First-principles data

| Formula | Space group | System | Functional | Calculated smallest valence-to-conduction band gap at the same k-point [eV] |
|---|---|---|---|---|
| Pt2ZrSe4Te2 | Cm | ultrathin sheet, 1L | HSE06+D3(BJ) | 0.750 |
| Li3K2Br5 | C2/m | (010) surface, 4.2 Å slab | HSE06 | 5.652 |